First-principles data

Compound; Space group; System; Theory; Result; measured
ScAlN2; P3m1; -3% biaxial strain in the (0001) plane; DFT (PBE); "reciprocal of the direction-averaged inverse hole effective mass 1.884 m_0; ΔE vs. the undeformed cell 18.36 meV/atom; average in-plane stress (σxx + σyy)/2 (tensile > 0) -8.137 GPa"; -
B1 BaTe; -; -2% biaxial strain in the (001) plane; DFT (PBEsol); "reciprocal of the direction-averaged inverse hole effective mass 0.341 m_0; Voigt–Reuss–Hill shear modulus 19.15 GPa; modulus of elasticity (Hill average) 49.12 GPa; ΔE vs. the undeformed cell 10.61 meV/atom; average in-plane stress (σxx + σyy)/2 (tensile > 0) -1.982 GPa"; -
MgHgS2; P-4m2; -; revPBE+D3(BJ); reciprocal of the direction-averaged inverse hole effective mass 0.410 m_0; -
GaAl2N3; I4/mmm; -1.5% biaxial strain in the (100) plane; DFT (LDA); "reciprocal of the direction-averaged inverse hole effective mass 0.702 m_0; ΔE vs. the undeformed cell 8.068 meV/atom; average in-plane stress (σxx + σyy)/2 (tensile > 0) -10.41 GPa"; -
GaP; -; +1% biaxial strain in the (001) plane, other dimensions held; DFT (PBEsol); "reciprocal of the direction-averaged inverse hole effective mass 0.196 m_0; ΔE vs. the undeformed cell 2.228 meV/atom; average in-plane stress (σxx + σyy)/2 (tensile > 0) 1.892 GPa"; unstrained GaP (F-43m): hole mass = 0.5 m_e (mean value)
Ga2AlPSb2; I-4m2; -; DFT (PBEsol); "reciprocal of the direction-averaged inverse hole effective mass 0.111 m_0; Voigt–Reuss–Hill shear modulus 34.17 GPa; modulus of elasticity (Hill average) 86.20 GPa; C11 112.1 GPa; C12 23.14 GPa"; -
rock-salt NaCl; Fm-3m; -; DFT (r2SCAN); reciprocal of the direction-averaged inverse hole effective mass 1.328 m_0; -
w-BN; P63mc; -; GLLB-SC; reciprocal of the direction-averaged inverse hole effective mass 1.010 m_0; -